formula	space group	functional	remark	net spin moment [Bohr magnetons per atom]	measured
HfMnRh$_2$	P4/mmm	r2SCAN	-	1.19	-
NbSe2Br2	C2/m	rev-vdW-DF2	-	0.00	-
LiHfI$_4$	P$\bar{1}$	r2SCAN+rVV10	-	0.00	-
spinel Mn$_2$CrO$_4$	Fd$\bar{3}$m	r2SCAN+rVV10	-	0.00	Mn2CrO4 (spinel): saturation moment per atom 0.154 μB
NiFeO(AsO4)	C2/c	r2SCAN+U	-	0.00	-
cesium lead bromide	P6$_3$/mmc	r2SCAN+rVV10	-	0.00	-
CaAl$_2$Se$_4$	R$\bar{3}$m	r2SCAN+rVV10	-	0.00	-
NaCrSi$_2$O$_6$	C2/c	r2SCAN+U	the magnetic order is undecided	0.30	-
RbAgCuF6	C2/c, #15	r2SCAN	-	0.00	-
Li$_2$EuSiS$_4$	I$\bar{4}$2m	PBE	-	0.88	-
Cs2SnBiAs	C2/m	r2SCAN	-	0.00	-
Rb$_2$BaAs$_2$	P6$_3$/mmc	HSE06	-	0.00	-
calcium azide	Fddd	r2SCAN+rVV10	-	0.00	-
CsAg$_3$O$_4$	P4/mmm	r2SCAN	-	0.00	-
Ca$_2$Cd$_3$Pb	P6$_3$/mmc	PBE	-	0.00	-
LiMn5Ge2	I-42d	r2SCAN	-	0.25	-
GdAlSi	P$\bar{6}$m2	r2SCAN	-	0.00	-
Ir$_2$MnSn	I4/mmm	r2SCAN	-	0.00	-
KGdGeS$_4$	P2$_1$	r2SCAN	-	0.00	-
CaNiRu	Imma	r2SCAN	-	0.26	-
Ni$_4$Zn$_3$As	Im$\bar{3}$m	r2SCAN	-	0.00	-
spinel cobalt orthotitanate	Fd$\bar{3}$m	r2SCAN+U+rVV10	-	0.86	-
MgNiGeO$_4$	Imma	r2SCAN+U	-	0.00	-
GdZrN$_2$	R$\bar{3}$m	PBE	-	0.00	-
potassium dodecahydro-closo-dodecaborate	Fm$\bar{3}$	r2SCAN	-	0.00	-
TbRu2Ge2	I4/mmm	PBE	4f moments left out	0.00	-
HfTaCN	P4/mmm	r2SCAN	-	0.00	-
SmPd5As	P4/mmm	PBE	4f moments left out	0.00	-
Rb$_2$Mn$_3$Te$_4$	Ccce	r2SCAN+rVV10	-	0.00	-
BaCuSb	P6$_3$/mmc	HSEsol	-	0.00	-
Ta$_5$B$_3$N	P2$_1$/m	r2SCAN	-	0.00	-
LaPdO3	Pnma	r2SCAN	-	0.00	-